First-principles data

- Si(110):H (1 H per top Si), etch step Cl2(g) → Cl (on a further H) + Cl (on the site's own Si and its neighbour Si), with the surface's Si-Si (the named bond) and Si-H parted, which frees HCl (the first reaction of Cl2 near the Si-Si chain bond of (*Si)(*SiH)SiCl2; once the site has reacted with 1 HCl), lateral cell size: 1.25 nm²: r2SCAN+rVV10 outward dipole moment of the cell at the TS relative to the unreacted surface -0.32 e Å, Hirshfeld partial charge on the reacting silicon in the transition state 0.20 e, μ_⊥(products adsorbed) − μ_⊥(initial surface) per cell, positive toward the vacuum -0.31 e Å
- Ge(100)(2×1) with two Br atoms per dimer (one on each Ge), etch step (*Ge)GeBr3 → *GeBr + GeBr2(g) (GeBr2 leaving; once the site has reacted with 2 Br2), lateral cell size: 1.28 nm²: r2SCAN+rVV10 (remark: includes the strain of a crowded layer; may include the relief of strain in an etched pit; other bonds change too) outward surface dipole change per cell from before to after the step, with any gas-phase product removed 0.11 e Å
- F/SiO₂(0001) (α-quartz, F coverage 9.7 nm⁻²), etch step (*O)SiF3 + HF(g) + H2O(g) → *OH + H2O(g) + SiF4(g) (HF breaking the last Si-O back bond, with H2O as the proton's relay; once the site has reacted with 1 HF), lateral cell size: 1.44 nm²: r2SCAN+rVV10 outward surface dipole change per cell from before to after the step, with any gas-phase product removed 0.14 e Å